Simulation summary

Ge2 La1 Mn6 Sn4 (space group #191) by PBEsol => magnetic moment 0.93 μB/atom
ordered W0.375Mo0.625 (space group #25) by r2SCAN => lattice constant a 3.156 Å, lattice constant b 4.468 Å, lattice constant c 8.932 Å
Mn4 Ti1 V5 (space group #123), (101) surface plane, 11.2 Å thick film by LDA => work function 3.78 eV
Pt1 Si2 Zr2 (space group #127), (100) surface plane, 6.3 Å thick film by r2SCAN+SOC => surface energy 1.91 J/m2
CrTiHfN3 (space group P3m1), (11-20) surface, 6.1 Å film by r2SCAN (remark: not the ground state) => density of states within about 0.2 eV of the Fermi level 0.336 states/eV per atom, spin polarisation near the Fermi level -2.33 %, largest spin moment on one atom 2.956 μB
ordered InP0.5As0.5 (space group #8), neutral As vacancy defect (site 3 of 4), supercell size: 32 atoms, reference: pure elements by N12 (remark: doubtful: it includes the strain energy of another functional's geometry) => formation energy 2.72 eV
Br2 Hg1 (space group #164), 2D form, 2-layer stack by HSE06+D3 => cleavage energy 0.15 J/m2
Cu4Cd2HfSnS8 (space group Amm2) by r2SCAN => electron effective mass 0.19 m_e
H1 La1 O1 (space group #166), (11-20) surface plane, 8.0 Å thick film by r2SCAN => surface energy 0.89 J/m2
NbVO5 (space group P-1) by SevenNet-0+D3(BJ) (machine-learned potential) => volume 11.3 Å³/atom
Al1 Ru2 W1 (space group #225), (110) surface plane, 10.7 Å thick film by PBEsol => density of states within about 0.2 eV of the Fermi level 0.583 states/eV per atom
Ir5 Pt1 (space group #65) by HSE06 => density of states within about 0.2 eV of the Fermi level 0.771 states/eV per atom